First-principles data

Calculations on the complex formed by a germanium atom occupying a zirconium lattice site and an oxygen interstitial in monoclinic zirconia (charge +2, at a 3-fold site of O, C1 symmetry, local vibrational mode: the highest of 2, mainly a stretch of O-O) with r2SCAN (remark: its lab check passed, but had no case like this) yield a harmonic wavenumber of 885 cm-1, a harmonic wavenumber (¹⁸O in place of ¹⁶O at both of the defect's O) of 861 cm-1 and a harmonic wavenumber (¹⁸O in place of ¹⁶O at an O 1.47 Å from the defect's O) of 859 cm-1.
With HSE06 ΔSCF on r2SCAN+rVV10 geometries, we obtain for a C atom (in a molecule with no bond to the surface; bonded to 2 C and 2 Co) of intact adsorbed dicobalt hexacarbonyl tert-butylacetylene on SiO2(101) (α-cristobalite, single SiOH: 4.9 nm⁻²) (coverage 0.61 × 10¹⁴ cm⁻²) (remark: not checked against measurements) a core-level C 1s binding-energy shift (relative to C bonded to 2 C and 2 Co in gaseous CCTBA) of -0.37 eV.